amorphous SiO2 with 4.1 OH per nm², band of the twist of CH2 bonded to C and N (mixed with the umbrella of CH3 bonded to C; the higher in wavenumber of 2 such; one mode per cell) at the reacting site after the step O-H* + SiMe3(NEt2) → O-SiMe2(NEt2)* + CH4, 1.5 nm² cell
functional: r2SCAN+rVV10
remark: one small patch, and a learned potential made the glass; the product may have lower forms
share of the named motion in the band: 61 %